Computed values

Task: estimate the r²SCAN-D4//ωB97X-D3(BJ) result for the gas-phase dissociative ionization e⁻ + LuBr2 → LuBr + Br⁺ + 2 e⁻ (remark: not checked against measurements).
Answer: thermochemical threshold energy at 0 K 16.07 eV

Q: What does ωB97M-V//ωB97X-D3(BJ) give for the gas-phase ion-pair formation e⁻ + InMe2(PH3) → InMe2⁻ + PH3⁺ + e⁻ (remark: not checked against measurements)?
A: The thermochemical threshold energy at 0 K is 8.82 eV.

Q: What does ωB97M-V//ωB97X-D3(BJ) give for the gas-phase dissociative ionization e⁻ + LaH(OMe)2 → LaH(OMe)⁺ + OCH3 + 2 e⁻ (remark: not checked against measurements)?
A: The thermochemical threshold energy at 0 K is 9.90 eV.

Task: estimate the r²SCAN-D4//ωB97X-D3(BJ) result for ion-pair production in the gas phase (e + SiCl3(OH) → SiCl3⁺ + OH⁻ + e) (remark: not checked against measurements).
Answer: thermochemical threshold energy at 0 K 11.63 eV

Q: What does r²SCAN-D4//ωB97X-D3(BJ) give for the gas-phase dissociative electron attachment e⁻ + SiF3(NEtMe) → SiF3⁻ + NEtMe (remark: not checked against measurements)?
A: The thermochemical threshold energy at 0 K is 1.99 eV.

Task: estimate the PBE0-D3(BJ)//ωB97X-D3(BJ) result for the gas-phase dissociative ionization e⁻ + Hf(MeCp)(NMe2) → Hf(NMe2)⁺ + MeCp + 2 e⁻ (remark: not checked against measurements; a ground state's spin is unsure).
Answer: thermochemical threshold energy at 0 K 10.00 eV

Q: What does CCSD(T)//ωB97X-D3(BJ) give for the gas-phase dissociative electron attachment e⁻ + EtPO3H2 → PO(OH)2⁻ + C2H5 (parent molecule: ethylphosphonic acid) (remark: not checked against measurements)?
A: The thermochemical threshold energy at 0 K is 1.50 eV.

Q: What does r²SCAN-D4//ωB97X-D3(BJ) give for the gas-phase ion-pair formation e⁻ + ZrCl2(OH) → ZrCl(OH)⁺ + Cl⁻ + e⁻ (remark: not checked against measurements)?
A: The thermochemical threshold energy at 0 K is 8.47 eV.